First-principles data

crystal, case, method, remark, result
"transfer of one I atom from adsorbed cyclo[CH(SiI2)CHCHCHCH] to the surface, giving cyclo[CH(SiI)CHCHCHCH]*, on the silicon-terminated (111) facet of CoSi2", -, r2SCAN+rVV10//rev-vdW-DF2, not checked against measurements, "reaction energy relative to isolated adsorbed species, without coadsorbate interactions -0.39 eV"
"fluorinated (0001)-oriented alpha-phase Al2O3, fluorine areal density 15.3×10¹⁴ cm⁻²", "ligand transfer F* + TiCl4 → Cl* + TiFCl3, which hands Cl to a top Al atom (originally bonded to 3 O and 3 F), surface unit cell of 1.37 nm²", rev-vdW-DF2//r2SCAN+rVV10, not checked against measurements; a surface atom is also pulled from its site, "energy of the adsorbed products relative to the separated reactants, before desorption 1.40 eV"
decomposition of surface-bound Ru(cyclo-CCH2CH2CHCHCH2CH2CH) to adsorbed Ru and adsorbed cyclo-CCH2CH2CHCHCH2CH2CH on ruthenium (0001), -, r2SCAN+rVV10//rev-vdW-DF2, this method puts whole depositions too far uphill, "reaction energy relative to isolated adsorbed species, without coadsorbate interactions -0.18 eV"
the reaction Ta(NH3)Br* → Ta(HBr)(NH2)* on N-terminated ε-TaN(10-11), -, optB88-vdW//rev-vdW-DF2, this method puts whole depositions too far uphill, "reaction energy relative to isolated adsorbed species, without coadsorbate interactions 1.49 eV"
"cleavage of fluorine from surface-bound SiF3, with SiF2 and F both staying adsorbed, on tetragonal MoSi2(112) terminated by silicon", -, optB88-vdW//rev-vdW-DF2, not checked against measurements, "reaction energy relative to isolated adsorbed species, without coadsorbate interactions 0.07 eV"
decomposition of adsorbed CH3C to adsorbed CH3 and adsorbed atomic carbon on the Mo(110) surface, -, rev-vdW-DF2, not checked against measurements, "reaction energy relative to isolated adsorbed species, without coadsorbate interactions -0.07 eV"
"methylated amorphous SiO2 (a model of SiOCH), with 2.8 Si-CH3 and 1.4 OH per nm²", "reaction [C2H3O2]* + MoCl5 → Cl* + [C2H3O2]MoCl4 at a full inhibitor layer of acetic acid (bound by AcOH + OH* → C2H3O2* + H2O; 0.7 per nm²), 1.45 nm² cell", HSE06-D3(BJ)//r2SCAN+rVV10, not checked against measurements; one patch of a glass that a learned potential made; the slab may have a lower form, "reaction energy with the products still adsorbed, referenced to the separated reactants -0.28 eV; energy of the separated products relative to the separated reactants -0.02 eV"
reaction Sc(Me-amd)Cp2* → ScCp2* + Me-amd* on Al/Sc-terminated Al3Sc(111), "Me-amd: N,N'-dimethylacetamidinate", optB88-vdW//rev-vdW-DF2, this method puts whole depositions too far uphill, "reaction energy relative to isolated adsorbed species, without coadsorbate interactions -0.44 eV"
clean NiAl(110) surface, "etch step XeF2(g) → F (on 1 Al) + XeF (on 1 Ni) (XeF2 breaking its Xe-F bond), surface unit cell of 0.92 nm²", RPBE//r2SCAN+rVV10, not checked against measurements, reaction energy referenced to the separated reactants -1.96 eV
elementary step SiBr3* + * → SiBr2* + Br* on NbSi2(10-12) with Si termination, -, rev-vdW-DF2, not checked against measurements, "reaction energy relative to isolated adsorbed species, without coadsorbate interactions -0.42 eV"
clean TiN(100) surface, "reaction [C4H9S]* + SiH2I2 → I* + [C4H9S]SiH2I at a full inhibitor layer of butanethiol (bound by BuSH → C4H9S* + ½ H2; 5.6 per nm²), 1.78 nm² surface unit cell", r2SCAN+rVV10, not checked against measurements; other bonds change too; the reference layer relaxed to a lower form, "reaction energy with the products still adsorbed, referenced to the separated reactants 0.10 eV; energy of the separated products relative to the separated reactants 0.61 eV"
scission of surface-bound CoH(PF3) into surface-bound CoH and PF3 on Co(0001), -, RPBE//rev-vdW-DF2, this method puts whole depositions too far uphill; a ligand is bound by another atom than usual, "reaction energy relative to isolated adsorbed species, without coadsorbate interactions -0.05 eV"